Simulation summary

According to harmonic transition-state theory on optB88-vdW//rev-vdW-DF2, the decomposition of surface-bound CCHCHCHCHC to surface-bound CCHCHCHCC and H on Ir(111) with 3.9 coadsorbed N atoms per nm² (supercell area of 1.03 nm²) (remark: the same calculation in rev-vdW-DF2 missed its lab check on clean surfaces' barriers; the layer rearranges into a higher form than its reference, and a lower one may exist) has a log10 of the forward rate constant in s⁻¹ at 200 °C of -0.5, a log10 of the forward rate constant in s⁻¹ at 300 °C of 2.0 and a log10 of the forward rate constant in s⁻¹ at 400 °C of 3.9.
According to harmonic transition-state theory on optB88-vdW//rev-vdW-DF2, the surface reaction C2H5_ads → CH3CH_ads + H_ads on single-crystal Rh(100) (remark: the same calculation in rev-vdW-DF2 missed its lab check on barriers) has a log10 of the forward rate constant in s⁻¹ at 200 °C of 10.7, a log10 of the forward rate constant in s⁻¹ at 300 °C of 11.1, a log10 of the forward rate constant in s⁻¹ at 400 °C of 11.4 and a log10 of the reverse rate constant in s⁻¹ at 300 °C, per site at unit coverages of 8.1.
According to harmonic transition-state theory on r²SCAN+rVV10//rev-vdW-DF2, the surface reaction MoO2I2_ads → MoO2I_ads + I_ads on Mo(321) with 12.6 × 10¹⁴ cm⁻² of preadsorbed NH (supercell area of 1.11 nm²) (remark: the same calculation in rev-vdW-DF2 missed its lab check on clean surfaces' barriers; it may split as it lands; may be too fast, as any rise to the separated fragments isn't counted) has a log10 of the forward rate constant in s⁻¹ at 200 °C of 7.4, a log10 of the forward rate constant in s⁻¹ at 300 °C of 8.3 and a log10 of the forward rate constant in s⁻¹ at 400 °C of 9.0.
According to harmonic transition-state theory on rev-vdW-DF2, the reaction SiHCl3* → SiHCl2* + Cl* on Co/Si-terminated CoSi(100) precovered with 8.5 Cl per nm² (supercell area of 1.17 nm²) (remark: this method missed its lab check on clean surfaces' barriers; the surface itself rearranges; the saddle has no imaginary mode on a rigid slab; the layer rearranges into a higher form than its reference, and a lower one may exist) has a log10 of the forward rate constant in s⁻¹ at 200 °C of -16.4, a log10 of the forward rate constant in s⁻¹ at 300 °C of -11.6 and a log10 of the forward rate constant in s⁻¹ at 400 °C of -8.3.
According to harmonic transition-state theory on RPBE//rev-vdW-DF2, CHC* decomposition to CH* and C* over Si/Ti-terminated TiSi2(131) (C54 phase, a < b < c) has a log10 of the forward rate constant in s⁻¹ at 200 °C of -1.3, a log10 of the forward rate constant in s⁻¹ at 300 °C of 1.2 and a log10 of the forward rate constant in s⁻¹ at 400 °C of 3.0.
According to harmonic transition-state theory on optB88-vdW//rev-vdW-DF2, Ru(CO)5* + O* → Ru(CO)4* + CO2* on Ru(0001) (10.1 O/nm² precoverage) (supercell area of 1.59 nm²) (remark: the same calculation in rev-vdW-DF2 missed its lab check on clean surfaces' barriers; an adsorbed state may be short-lived; the path may rise further; only an estimate, as no saddle converged; may be too fast, as any rise to the separated fragments isn't counted) has a log₁₀(k1/s⁻¹), forward step, per site with θ = 1 for each adsorbed reactant, T = 200 °C of -6.6, a log₁₀(k1/s⁻¹), forward step, per site with θ = 1 for each adsorbed reactant, T = 300 °C of -3.1 and a log₁₀(k1/s⁻¹), forward step, per site with θ = 1 for each adsorbed reactant, T = 400 °C of -0.7.
At the harmonic transition-state theory on rev-vdW-DF2 level, the elementary step Al(C2H5)Cl* → Al(C2H5)* + Cl* on the Al/Cu-terminated η2-CuAl(001) surface, with cell axes ordered b < c < a (remark: this method missed its lab check on barriers) shows a log10 of the forward rate constant in s⁻¹ at 200 °C of 7.1, a log10 of the forward rate constant in s⁻¹ at 300 °C of 8.1, a log10 of the forward rate constant in s⁻¹ at 400 °C of 8.8 and a log10 of the reverse rate constant in s⁻¹ at 300 °C, per site at unit coverages of 8.5.
At the harmonic transition-state theory on rev-vdW-DF2 level, the reaction SiHF* → SiH* + F* on Co/Si-terminated CoSi2(110) (remark: this method missed its lab check on barriers) shows a log10 of the forward rate constant in s⁻¹ at 200 °C of 5.7, a log10 of the forward rate constant in s⁻¹ at 300 °C of 6.8, a log10 of the forward rate constant in s⁻¹ at 400 °C of 7.7 and a log10 of the reverse rate constant in s⁻¹ at 300 °C, per site at unit coverages of 4.9.
At the harmonic transition-state theory on r²SCAN+rVV10//rev-vdW-DF2 level, the reaction iPr-dad* → CH3CH(CH3)NCHCHNC(CH3)CH3* + H* on Ni/Si-terminated NiSi(010) (axes b < a < c) (iPr-dad: 1,4-diisopropyl-1,4-diazabutadiene) (remark: the same calculation in rev-vdW-DF2 missed its lab check on barriers) shows a log10 of the forward rate constant in s⁻¹ at 200 °C of 5.8, a log10 of the forward rate constant in s⁻¹ at 300 °C of 7.0, a log10 of the forward rate constant in s⁻¹ at 400 °C of 7.8, a log10 of the reverse rate constant in s⁻¹ at 300 °C, per site at unit coverages of 3.4 and a base-10 logarithm of the reactive sticking coefficient at 300 °C of 0.0.
According to harmonic transition-state theory on rev-vdW-DF2, the reaction Al(C2H5)(Cp)* → Al(C2H5)* + (Cp)* on Al/Ru-terminated RuAl(110) (remark: this method missed its lab check on barriers; an adsorbate's ring lies on the surface, and has nearly left its metal) has a log10 of the forward rate constant in s⁻¹ at 200 °C of 11.8, a log10 of the forward rate constant in s⁻¹ at 300 °C of 12.0 and a log10 of the forward rate constant in s⁻¹ at 400 °C of 12.2.
At the harmonic transition-state theory on r²SCAN+rVV10//rev-vdW-DF2 level, AlH(CH3)2* decomposition to Al(CH3)2* + H* over Al/Sc-terminated Al3Sc(111) with 10.3 atoms/nm² of predeposited scandium (supercell area of 1.16 nm²) (remark: the same calculation in rev-vdW-DF2 missed its lab check on clean surfaces' barriers; the program warned about an electronic state; it may split as it lands; may include the slab's own magnetism) shows a log10 of the forward rate constant in s⁻¹ at 200 °C of 11.6, a log10 of the forward rate constant in s⁻¹ at 300 °C of 12.0 and a log10 of the forward rate constant in s⁻¹ at 400 °C of 12.2.
At the harmonic transition-state theory on r²SCAN+rVV10//rev-vdW-DF2 level, the reaction Al(Me-amd)(C2H5)2* → Al(C2H5)2* + Me-amd* on Al-terminated NiAl(100) (Me-amd: N,N'-dimethylacetamidinate) (remark: the same calculation in rev-vdW-DF2 missed its lab check on barriers; a bond is so stretched that an adsorbate may be little more than its pieces) shows a log10 of the forward rate constant in s⁻¹ at 200 °C of 4.5, a log10 of the forward rate constant in s⁻¹ at 300 °C of 6.1 and a log10 of the forward rate constant in s⁻¹ at 400 °C of 7.2.
At the harmonic transition-state theory on rev-vdW-DF2 level, the reaction MoBr4* + SiI3* → MoBr3* + SiBrI3* on Si-terminated hexagonal MoSi2(10-11) (remark: this method missed its lab check on barriers; the surface itself rearranges; an adsorbate has partly split; close to its periodic image, so may depend on the cell's size; the path's real top is probably higher; only an estimate, as no saddle converged; further bonds break past the saddle) shows a log₁₀(k1/s⁻¹), forward step, per site with θ = 1 for each adsorbed reactant, T = 200 °C of 0.9, a log₁₀(k1/s⁻¹), forward step, per site with θ = 1 for each adsorbed reactant, T = 300 °C of 2.9 and a log₁₀(k1/s⁻¹), forward step, per site with θ = 1 for each adsorbed reactant, T = 400 °C of 4.4.
According to harmonic transition-state theory on rev-vdW-DF2, the surface reaction CHC_ads → CH_ads + C_ads at the Si/Ti-terminated (0001) surface of Ti5Si3 (remark: this method missed its lab check on barriers; the program warned about an electronic state) has a log10 of the forward rate constant in s⁻¹ at 200 °C of -6.7, a log10 of the forward rate constant in s⁻¹ at 300 °C of -3.1 and a log10 of the forward rate constant in s⁻¹ at 400 °C of -0.6.
According to harmonic transition-state theory on optB88-vdW//rev-vdW-DF2, the MoOCl4* → MoOCl3* + Cl* step on Si-terminated Mo3Si(110) at a N(CH3)2 precoverage of 3.0 nm⁻² (supercell area of 1.35 nm²) (remark: the same calculation in rev-vdW-DF2 missed its lab check on clean surfaces' barriers; the layer rearranges into a higher form than its reference, and a lower one may exist; may be too fast, as any rise to the separated fragments isn't counted) has a log10 of the forward rate constant in s⁻¹ at 200 °C of 10.2, a log10 of the forward rate constant in s⁻¹ at 300 °C of 10.6, a log10 of the forward rate constant in s⁻¹ at 400 °C of 10.9 and a common logarithm of the reaction probability per surface collision from the gas phase at 300 °C, layer blocking not included of 0.0.
According to harmonic transition-state theory on r²SCAN+rVV10//rev-vdW-DF2, SiHN(CH3)2_ad → SiN(CH3)2_ad + H_ad on the (010) facet of ScSi terminated by both Sc and Si (axis lengths c < a < b) (remark: the same calculation in rev-vdW-DF2 missed its lab check on barriers) has a log10 of the forward rate constant in s⁻¹ at 200 °C of 8.6, a log10 of the forward rate constant in s⁻¹ at 300 °C of 9.4, a log10 of the forward rate constant in s⁻¹ at 400 °C of 10.0 and a log10 of the reverse rate constant in s⁻¹ at 300 °C, per site at unit coverages of 7.3.